At the DFT-r2SCAN level, Mo Σ7 (321)[-111] symmetric tilt GB (bcc) containing Hf (one impurity atom per 0.93 nm²) (remark: this method missed its lab check) shows an energy change on moving the solute from a substitutional site in bulk Mo to the most stable segregation site of -0.72 eV.